Compound & System & Method & Remark & Result \\
\hline
free-standing (011) slab of polar orthorhombic (Pca21) Hf0.5Zr0.5O2 with 8 cation layers & polar c axis, layer-by-layer Hf/Zr ordering, no adsorbates & PBEsol on r2SCAN+rVV10 geometries & not checked against measurements; includes the effect of the field from its faces' net charge; it may have no barrier to the lower form; only metastable & slab energy in excess of the bulk crystal divided by the total area of both surfaces 1.652 J/m2; energy above the bulk monoclinic (P21/c) polymorph 538.3 meV per cation \\
a free-standing (110) film of 12 cation layers cut from rock salt (Fm-3m) GaN & bare & LDA on r2SCAN+rVV10 geometries & not checked against measurements; the film's outer layers changed phase; it may have no barrier to the lower form; only metastable & slab energy in excess of the bulk crystal divided by the total area of both surfaces 1.462 J/m2 \\
free-standing (101) slab of polar orthorhombic (Pca21) HfO2 with 8 cation layers & c-axis polarization, substitution of 2 F for one O on both sides of the slab (3 per side, cell area 36 Å²) & r2SCAN on r2SCAN+rVV10 geometries & not checked against measurements; includes the effect of the field from its faces' net charge; it may have no barrier to the lower form; only metastable & area-normalized excess energy ΔE/2A (average of both faces, relative to the crystal and free HF and H2O at 0 K) -0.959 J/m2; total energy referenced to the monoclinic (P21/c) bulk crystal and isolated HF and H2O at T = 0 K -210.6 meV per cation \\
4-cation-layer (0001) free-standing slab of La2O3 in the hexagonal P-3m1 phase & (2×2) cell, 3 × (O replaced by 2 F) on each face per 53 Å² cell, indexed on a 3.9 × 3.9 × 6.1 Å cell & PBEsol on r2SCAN+rVV10 geometries & not checked against measurements; the film left that phase as it relaxed, and what it became depends on the search; the phase may yet survive in DFT & area-normalized excess energy ΔE/2A (average of both faces, relative to the crystal and free HF and H2O at 0 K) -1.660 J/m2; energy relative to the bulk hexagonal (P-3m1) phase and free HF and H2O at 0 K -692.0 meV per cation; total-energy change per oxygen atom of the bare film replaced by 2 F, with uptake of HF and release of H2O (exothermic if negative) -2.728 eV; magnitude of the vacuum potential step across the slab 0.00 eV \\
a free-standing (001) film of 2 cation layers cut from α-PbO2-type (Pbcn) TiO2 & indexed on a 4.5 × 5.5 × 4.9 Å cell, bare & r2SCAN on r2SCAN+rVV10 geometries & not checked against measurements; the film left that phase as it relaxed, and what it became depends on the search & slab energy in excess of the bulk crystal divided by the total area of both surfaces 0.951 J/m2 \\
free-standing ZrO2 slab (parent phase: cubic Fm-3m, orientation: (111), cation layers: 5) & each surface carrying 1 added HF per 45 Å² & r2SCAN+rVV10 & not checked against measurements; the film left that phase as it relaxed, and what it became depends on the search & surface excess energy per unit area relative to the parent crystal and gaseous HF at 0 K, averaged over both sides 0.333 J/m2; E_rel w.r.t. monoclinic P21/c bulk and HF(g) at 0 K 231.0 meV per cation \\